Within HSE06, Mg on Si's site in diamond cubic Si (space group Fd-3m) (charge 0, spin 1, about C3v symmetry, nucleus: Si with 4 Si at 2.34 to 2.36 Å, 3.69 Å from the atom with the most spin, mean of 3 alike) (remark: the isotropic part lacks core polarization) is found to have an isotropic hyperfine constant a(²⁹Si) of -6.00 MHz and a ²⁹Si anisotropic hyperfine parameter b (with A∥ = a + 2b) of -1.92 MHz.